- In2AlPSb2 (I-4m2), Pb_Al center, 1 of 5 replaced: DFT-LDA calculated E_gap (HOMO-LUMO) 0.000 eV